{"formula": "BN", "sg": "F-43m, #216", "case": "substitutional Fe impurity at the B site (Fe_{B}), in its lowest form at each charge", "xc": "r2SCAN", "remark": "not checked against measurements", "relaxation volume of the defect with charge 0 [Å^3]": 10.2, "rate of change of formation energy with (001) in-plane biaxial tensile strain at charge 0 [meV/%]": -392, "strain derivative of the defect formation energy under uniaxial tension along [110], charge state 0 [meV/%]": -197}
{"formula": "gaseous Si(OMe)⁻", "case": "triplet, anion of: methoxosilicon", "xc": "ωB97M-V//ωB97X-D3(BJ)", "remark": "the singlet is spin-contaminated, so the true gap is probably about twice this", "ΔE(triplet → singlet) excluding zero-point energy [eV]": 0.21}
{"formula": "Zn segregant at the Ti-terminated Rh(111)/TiN(111) coincidence interface", "case": "substituting on the most open Rh site, one solute atom per 1.00 nm², matched at 16:13 surface cells, rotated by 13.9°, TiN strained by -0.4% and -0.4%", "xc": "r2SCAN", "remark": "not checked against measurements; an idealized interface, with no sites tried inside the TiN", "impurity segregation energy with respect to the substitutional position in bulk Rh (negative = attractive) [eV]": 0.44}
{"formula": "Pd + I system (two neutral atoms in free space)", "case": "lowest electronic state found, relative to the separate atoms", "xc": "scalar-relativistic r2SCAN", "remark": "not checked against measurements", "interaction energy at a separation of 1.4 Å [eV]": 44.36, "interaction energy at a separation of 1.5 Å [eV]": 27.53, "interaction energy at a separation of 1.6 Å [eV]": 16.62, "interaction energy at a separation of 1.8 Å [eV]": 4.856, "interaction energy at a separation of 2 Å [eV]": -0.064, "interaction energy at a separation of 2.2 Å [eV]": -1.951}
{"formula": "a-HfO2 surface after ligand exchange of 5.0 OH/nm² by F, starting from 6.7 OH/nm²", "case": "1.20 nm² cell", "xc": "r2SCAN+rVV10", "remark": "a rebuilt layer, which a real surface needn't reach; one patch of a glass that a learned potential made", "mean net atomic charge (Bader) before modification, surface Hf that gains 1 added F neighbours [e]": 2.72, "mean Bader charge of surface Hf bonded to 1 added F, after modification [e]": 2.73, "mean d(Hf–O) of intact back bonds, pre-modification, surface Hf receiving 1 added F [Å]": 2.162, "avg. Hf-O back bond length, modified surface, intact bonds, surface Hf with 1 added F [Å]": 2.147}
{"formula": "amorphous oxide of In and Ga in the atomic ratio 1:1", "case": "O atom (of those within 4 Å) whose 1s level changes most at an O vacancy holding two H (charge 0)", "xc": "r2SCAN", "remark": "such values missed their lab check; a learned potential made the glass; some sites include a lasting rearrangement of the glass", "mean absolute nuclear quadrupole coupling constant C_Q of oxygen-17 across 4 sites [MHz]": 3.45, "¹⁷O NMR quadrupolar coupling magnitude abs(C_Q), lowest of 4 sites [MHz]": 2.95, "maximum magnitude of the ¹⁷O quadrupolar coupling constant C_Q over 4 sites [MHz]": 3.99, "1σ dispersion in the magnitude of C_Q (e²qQ/h) for ¹⁷O over 4 sites [MHz]": 0.56}
{"formula": "SrNi2Sb2", "sg": "I4/mmm, #139", "case": "r2SCAN structure", "xc": "HSE06", "ρ₀λ product along a (constant mean free path approximation) [×10⁻¹⁶ Ω m²]": 15.5, "resistivity–mean free path product for transport along c, constant-λ approximation [×10⁻¹⁶ Ω m²]": 12.6, "ratio λ/⟨σ⟩ of mean free path to direction-averaged conductivity (constant λ) [×10⁻¹⁶ Ω m²]": 14.4}
{"formula": "TiAlN2", "sg": "I41/amd", "case": "Pt migration by the vacancy mechanism, an ordered alloy, on N's site, paired with a vacancy of N", "xc": "PBEsol on r2SCAN geometries", "remark": "not checked against measurements; activation energies built on it missed their lab check", "migration energy in the (001) plane [eV]": 3.64, "upper bound on the barrier to 3D long-range migration, Em [eV]": 3.78, "highest saddle-point energy for solute jumps, relative to the most stable solute–vacancy pair [eV]": 1.52}
{"formula": "reaction of [SbF2(OH)(H2O)2] with HF in water to give [SbF3(H2O)2] and H2O", "xc": "r2SCAN-D4/SMD//B3LYP-D4 with no outer waters", "remark": "not checked against measurements, and ωB97M-V/SMD's mean absolute error on binding constants is 8.1 log units", "log K at 25 °C": 6.5}
{"formula": "O2 group replacing one S atom in a suspended 1T-HfS2 monolayer", "xc": "dielectric-dependent range-separated hybrid r2SCAN", "stable defect charge q (EF = midgap) [e]": 0.00, "largest stable q (signed) [e]": 2, "lowest stable charge state [e]": -2}
{"formula": "second transition state in the aqueous cleavage of the Ge-H bond of GeH(GeH3)2-H (a cluster model of germanium) by OH⁻", "case": "6 further explicit waters, etchant at 1 mol/L, direct path with no adduct; at this point: H transfer", "xc": "ωB97M-V/SMD//B3LYP-D4", "intrinsic atomic orbital partial charge on the central germanium atom [e]": 0.56, "IAO atomic charge on the departing H atom [e]": -0.42}
{"formula": "Hf0.5Zr0.5O2:Be (Pca2₁, 3.12% cation-site substitution, 1.56% of O sites vacant for charge balance)", "case": "(001) film at +2% biaxial strain, one quasi-random Zr16Hf15BeO63 cell, single domain, axis 1 the long one and 3 along the polarization as counted from fluorite", "xc": "PBEsol", "remark": "not checked against measurements", "substrate-clamped piezoelectric constant d33,f in the out-of-plane direction [pm/V]": -5.64}
{"formula": "pristine α-Al2O3(0001)", "case": "ordered monolayer of the carboxylic acid C5H10O2 (R-COOH → RCOO* + H*, R = butyl, H* on a surface anion), 3.41 molecules per nm², 2 per cell", "xc": "BEEF-vdW on rev-vdW-DF2 geometries", "remark": "this kind of calculation missed its lab check; such changes were mostly too negative; a surface atom has sunk, which raises the work function, and another form may be as low", "work function shift relative to the uncoated surface, from the vacuum potential step in the absence of band bending [eV]": 0.62}
{"formula": "gas-phase dissociation ZnCpMe → ZnCp + CH3", "xc": "B2GP-PLYP-D3(BJ)//ωB97X-D3(BJ)", "remark": "not checked against measurements", "bond dissociation energy (BDE) at 0 K [eV]": 2.97}
{"formula": "the reaction HCl* → Cl* + H* on Ru(0001) precovered with 7.9 Cl per nm²", "case": "1.02 nm² cell", "xc": "r2SCAN+rVV10//rev-vdW-DF2", "remark": "the same calculation in rev-vdW-DF2 missed its lab check on clean surfaces' barriers; it binds differently on the clean surface; the clean surface's value is doubtful", "transition-state energy relative to that on the clean surface, both referenced to the gas phase [eV]": 0.54}
{"formula": "bare Pt(111) versus amorphous SiO2 with 4.1 OH per nm²", "case": "initial uptake of MoO2Br2 with no inhibitor, precursor at 10 Pa", "xc": "transition-state theory on optB88-vdW//r2SCAN+rVV10 (no better than guessing on published processes)", "remark": "r2SCAN+rVV10 missed its lab check on sticking probabilities; first steps on ideal surfaces, not a film's selectivity; one patch of a glass that a learned potential made; the limits are for a further step that takes 1 s or no time; the slab has a lower form; this approach missed its lab check on selectivity", "lower bound on the orders of magnitude by which uptake is faster on Pt(111) than on SiO2 at 250 °C": 2.2, "lower bound on the orders of magnitude by which uptake is faster on Pt(111) than on SiO2 at 400 °C": -0.4, "lower bound on the orders of magnitude by which uptake is faster on Pt(111) than on SiO2 at 550 °C": -2.5, "upper bound on log10 of the uptake-rate ratio, Pt(111) to SiO2, at 250 °C": 5.1, "upper bound on log10 of the uptake-rate ratio, Pt(111) to SiO2, at 400 °C": 5.0, "upper bound on log10 of the uptake-rate ratio, Pt(111) to SiO2, at 550 °C": 4.4}
{"formula": "He + Sb system (two neutral atoms in free space)", "case": "lowest electronic state found, relative to the separate atoms", "xc": "scalar-relativistic PBE0", "remark": "not checked against measurements", "interaction energy at a separation of 0.8 Å [eV]": 58.06, "interaction energy at a separation of 0.9 Å [eV]": 36.95, "interaction energy at a separation of 1 Å [eV]": 23.71, "interaction energy at a separation of 1.1 Å [eV]": 15.44, "interaction energy at a separation of 1.2 Å [eV]": 10.28, "interaction energy at a separation of 1.3 Å [eV]": 7.054}
{"formula": "gaseous CrO2H(OiPr)", "case": "name: hydrido(isopropoxo)dioxochromium", "xc": "ωB97M-V without VV10//ωB97X-D3(BJ)", "dipole moment [D]": 3.89}
{"formula": "gas-phase reaction MoOF4 + C6H5OH → MoO(OC6H5)F3 + HF", "case": "second reactant: a molecular model of a phenolic hydroxyl; surface modeled: an oxidised carbon mask, or a resist", "xc": "PBE0-D3(BJ)//ωB97X-D3(BJ)", "remark": "not checked against measurements", "enthalpy of the singlet transition state relative to the separated reactants at 298 K [kJ mol⁻¹]": 17.7}
{"formula": "gaseous CoOF⁻", "case": "quartet, anion of: fluorooxocobalt", "xc": "ωB97X-D3(BJ)", "Hirshfeld charge q(Co) [e]": 0.03, "Hirshfeld charge q(O) [e]": -0.60, "Hirshfeld charge q(F) [e]": -0.43, "net Hirshfeld spin population at the Co site": 2.43, "net Hirshfeld spin population at the O site": 0.50, "net Hirshfeld spin population at the F site": 0.07}
{"formula": "bilayer of a-ZrO2 on top of a-Al2O3", "case": "O atom (bonded to 3 Al at 1.85 to 1.99 Å; 3.4 Å from the defect's centre; 1.6 Å into the amorphous Al2O3 from the interface) at interstitial H (charge +1; 2.2 Å into the amorphous Al2O3 from the interface) in a stack", "xc": "HSE06 ΔSCF", "remark": "atoms' shifts narrowly missed their lab check; one small model of the interface; includes a wider rearrangement of the stack", "change in the same atom's O 1s binding energy on introducing the defect [eV]": 0.09}
{"formula": "the gas-phase dissociation SiMe3(NHSiMe3)⁺ → SiMe3 + NHSiMe3⁺ (rearranged)", "xc": "ωB97M-V//ωB97X-D3(BJ)", "remark": "not checked against measurements", "dissociation energy (T = 0 K) [eV]": 2.36}
{"formula": "amorphous oxide of Ga and Zn in the atomic ratio 1:1", "case": "O atom (bonded to 1 Ga and 3 Zn at 1.87 to 2.11 Å), defect-free, quenched sample 2", "xc": "r2SCAN with semicore states", "remark": "such values missed their lab check; a learned potential made the glass; the sign means little, as η is near 1", "nuclear quadrupole coupling constant C_Q of ¹⁷O [MHz]": 3.86}
{"formula": "KTaO3 with the perovskite structure", "case": "(001) film at -3% biaxial strain, space group I4cm, pseudocubic axes a ≤ b", "xc": "LDA", "remark": "not checked against measurements; functionals give different space groups; the cell is polar, so this may be a frozen ferroelectric's response; the soft mode is very sensitive to the pseudopotentials", "ionic polarization P_ion (nominal charges) [μC/cm2]": 24.2}
{"formula": "Al on the Hf sublattice paired with a missing O atom at the 180° ferroelectric domain wall on (010) in polar orthorhombic (Pca2₁) Hf0.5Zr0.5O2", "case": "with the tetragonal pattern kept and the polar layers in register, cations ordered in planes that alternate along c, charge +1, defect at (0, 0, 0) and (0.25, -0.25, 0.25) of the non-polar parent's cell, 3-fold O site, one defect per 53 Å² of wall, wall moving with oxygen staying in its cation tetrahedron", "xc": "LDA on r2SCAN+rVV10 geometries", "remark": "not checked against measurements; the defect partly reverses its neighbours; the wall slides freely from some places; only estimated from the clean wall's barrier; uncorrected for its images' field, which can attract the wall", "overall energy barrier for the domain wall to pass the defect, easier direction [eV]": 0.409, "highest overall energy barrier for domain-wall motion past the defect in the harder direction [eV]": 1.093}
{"formula": "adsorbate-free Ge(100)-p(2×2), buckled dimers", "case": "etch step (*Ge)2(*GeF)GeF → the surface without it + GeF2(g) (GeF2 leaving, with its neighbour's F; once the site has reacted with 1 F2), 1.28 nm² cell", "xc": "r2SCAN+rVV10", "remark": "this method missed its lab check on desorption; for the first to leave a perfect terrace", "energy of reaction with the products at infinite separation [eV]": 3.29, "product desorption energy [eV]": 1.11}
{"formula": "hcp Ru(0001) / melt-quenched Ta2ON (thickness ≈ 10 Å) / hcp Ru(0001) trilayer", "case": "the lowest in energy of 3 small samples, listed from the bottom up, close-packed rows parallel", "xc": "r2SCAN", "remark": "this method missed its lab check; a learned potential made the glass", "unrelaxed work of separation at the weakest rigid cut [J m-2]": 3.50, "W_sep (relaxed) at the weakest rigid cut [J m-2]": 2.22, "rigid W_sep of the interface between lower Ru and Ta2ON [J m-2]": 6.30, "rigid W_sep of the interface between Ta2ON and upper Ru [J m-2]": 5.79}
{"formula": "cyclo-CH2CH2CHCHCH_ads at the Co/Si-terminated CoSi2(110) surface", "xc": "r2SCAN+rVV10//rev-vdW-DF2", "remark": "the same calculation in rev-vdW-DF2 missed its lab check", "reaction energy of formation from gaseous CH4 and gaseous H2 [eV]": 4.70}
{"formula": "reaction RuCl* + H* → Ru* + HCl* on Ru/Si-terminated CsCl-type RuSi(110)", "xc": "optB88-vdW//rev-vdW-DF2", "remark": "the same calculation in rev-vdW-DF2 missed its lab check; the top lies below the separated reactants or products", "activation energy Ea (reference: reactants adsorbed separately) [eV]": 1.54}
{"formula": "fluorinated wurtzite ZnO(0001), with 5.6 bridging F per nm²", "case": "etch step *ZnF2 + HCl(g) → *ZnF2-Cl + H (on 1 F) (HCl splitting its H-Cl bond), 1.08 nm² cell", "xc": "rev-vdW-DF2//r2SCAN+rVV10", "remark": "not checked against measurements; other bonds change too; the polar slab has an unscreened field; the product isn't quite the equation's", "reaction energy from separated reactants to product [eV]": -1.03}
{"formula": "freestanding Ga2O3 membrane with (100) faces and 6 cation layers, taken from the β polymorph (C2/m)", "case": "indexed on a 12.2 × 3.0 × 5.8 Å cell, 2×1 cell, with 4 HF taken up on each face per 35 Å² cell", "xc": "one-shot HSE06 on r2SCAN+rVV10 orbitals and geometries", "remark": "not checked against measurements; some molecules are loosely bound and turn easily; sensitive to the arrangement of H; the k-mesh can miss a band edge", "mean ionization potential (IP) of the top and bottom surfaces [eV]": 9.18, "mean of the top- and bottom-surface EAs [eV]": 4.87, "computed band-gap energy (counting any surface states) [eV]": 4.31}
{"formula": "Ir", "sg": "Fm-3m", "case": "Ge on Ir's site at the 1/2⟨110⟩ 60° dislocation, Burgers vector 1/2⟨110⟩, line along ⟨110⟩, glide plane (111), one defect per 8.1 Å of line", "xc": "PBEsol", "nearest-neighbor distance of Ge at the dislocation core [Å]": 2.55, "Loewdin partial charge of the germanium atom at the dislocation core [e]": -0.39, "distance from the dislocation core center to the most stable site [Å]": 4.3, "excess Voronoi volume of its most stable site in the clean dislocation core [%]": 8.2}